intermetallic CuAuSn (I4/mmm, tetragonal), uniaxial [110] strain of +1.5% by PBEsol → density of states within about 0.2 eV of the Fermi energy 0.295 states/eV per atom, strain energy Es 1.053 meV/atom, axial stress under uniaxial loading (tensile positive) 1.089 GPa
CsNaLiLaI6 (R3) by r2SCAN → ω_max(Γ) of the simulation cell 177.3 1/cm, energy relative to the composition-weighted average of CsNa2LaI6 and CsLi2LaI6 in their R3 forms -1.237 meV/atom
intermetallic WMoRu (P4/nmm, tetragonal) by r2SCAN+SOC (remark: doubtful: it includes the strain energy of another functional's geometry) → E_form 0.11 eV per atom
titanium tantalum gallium carbide TiTaGaC (P-3m1, trigonal), ε_biax = +3% in the (0001) plane by HSE06 (remark: without LO-TO splitting) → maximum zone-center phonon frequency (no LO-TO splitting) 669 1/cm
intermetallic La2Rh3Ni (R-3m, rhombohedral) by r2SCAN → E_form -0.65 eV per atom
intermetallic CaAu2AgZn2 (P-3m1, trigonal) by HSEsol → density of states within about 0.2 eV of the Fermi energy 0.303 states/eV per atom
indium gallium zinc oxide (R3m, rhombohedral), (0001) biaxial strain, ε∥ = -3%, ε⊥ = 0 by PBEsol → calculated direct gap Eg,dir 1.398 eV; vs lab value: unstrained InGaZnO4 (R-3m): band gap 3.5 eV (single crystal)
calcium zinc silicide CaZn2Si (R-3m, rhombohedral) by HSE06 → calculated band-gap energy 0.00 eV
tin titanium oxide SnTiO3 (P21/m, monoclinic) by r2SCAN+rVV10 → mh* (harmonic average over directions) 1.252 m_e
TiW3Se4Te4 (Pmm2, orthorhombic) by rVV10 → mean atomic volume 24.5 Å³/atom
Ga2Al2N3P (P3m1) by rMS-RPBEl → density of states within about 0.2 eV of the Fermi energy 0.045 states/eV per atom
ordered Cd0.5Hg0.25Zn0.25S (P3m1, trigonal) by HSE06 → calculated band-gap energy 1.67 eV